DFT results

PBEsol+DMFT predicts that TiSnSe4 (P2221, #17) has a largest screened d-shell local moment in the paramagnetic phase of 0.064 μ_B and a largest instantaneous d-shell magnetic moment of 1.492 μ_B.